Task: estimate the PBEsol ΔSCF on r2SCAN+rVV10 geometries result for an O atom (in C3H9O3Si; bonded to C and Si; accepting an H bond from O; one of 3 alike) of the adsorbed product of the step O-H* + SiPh(OMe)3 → O-Si(OMe)3* + C6H6 on (101) surface of α-cristobalite SiO2 with a single-silanol density of 4.9 nm⁻² (surface concentration Γ = 0.61 nm⁻²) (remark: its lab check passed, but had no case like this; the product may have lower forms).
Answer: core-level O 1s binding energy (from the vacuum level of the adsorbate-free surface, calibrated to one measured line) 538.60 eV and core-level O 1s binding-energy shift (relative to the substrate's own line) 0.66 eV